First-principles data

r²SCAN with HSE06 band edges predicts that the Zn(Se) defect in tetragonal ZnBeSe2 (I-42d) (optimal growth conditions for forming the defect) has a defect formation energy E^f for a mid-gap Fermi level of 3.29 eV.
r²SCAN with HSE06 band edges gives Ti vacancy in orthorhombic CaTiO3 (Pnma) (in the growth that favours it most) (remark: By its imaginary polar vibration the perfect crystal would distort at 0 K, and these numbers are for the undistorted form) a defect formation energy E^f for a mid-gap Fermi level of 3.60 eV.
r²SCAN with HSE06 band edges predicts that the Cr(Ga) defect in trigonal ordered Ga0.5Al0.5N (P3m1) (optimal growth conditions for forming the defect) has a defect formation energy E^f for a mid-gap Fermi level of 1.11 eV.
r²SCAN with HSE06 band edges gives F on O's site in Ba3SrO4 (Cmmm) (site 4i at 0 0.26 0, in the growth that favours it most) (remark: further charges may be stable) a defect formation energy E^f for a mid-gap Fermi level of -1.31 eV.